DFT results

crystal  symmetry  case  functional  result
orthorhombic HfTi3N4  #25  -  PBEsol  density of states within about 0.2 eV of the Fermi level 0.330 states/eV per atom
Ca2Pd2Zn  C2/m  -  HSE06  volume 21.8 Å³/atom
monoclinic Li2AcInSe3S  #8  -  HSE06  energy of formation -1.48 eV/atom
ReTiMoS6  P3m1  -  LDA  net moment 0.00 μB/atom
orthorhombic Pb4SnS3Se2  #44  -3% isotropic strain within the (100) plane  HSE06  energy relative to the unstrained cell 17.30 meV/atom; mean in-plane stress, positive in tension -3.735 GPa
monoclinic CaTl2Cl4  #12  -  r²SCAN  hole mass (harmonic mean over directions) 1.148 m_e; shear modulus (Hill average) 9.07 GPa; Young's modulus (Hill average) 22.30 GPa; Poisson's ratio (Hill average) 0.230; longitudinal speed of sound in a polycrystal 2.355 km/s
rhombohedral Hg5Se4Te  #160  ε_[0001] = +1.2%, uniaxial  HSE06  calculated band gap 0.00 eV
monoclinic K4HClBr2  #10  under biaxial strain of +2.25% in the (001) plane, other dimensions fixed  PBEsol  energy relative to the unstrained cell 3.241 meV/atom; mean in-plane stress, positive in tension 0.706 GPa
trigonal AlGeO3  #162  under an applied pressure of 10 GPa  LAK  volume 11.2 Å³/atom
cubic Ag2LiGaF6  #225  -  PBEsol  calculated smallest direct gap 2.300 eV
Ag2NiSnS4  Fmm2  -  r²SCAN  net moment 0.00 μB/atom
tetragonal V4Fe5CoAl2  #139  -  AM05  net moment 0.22 μB/atom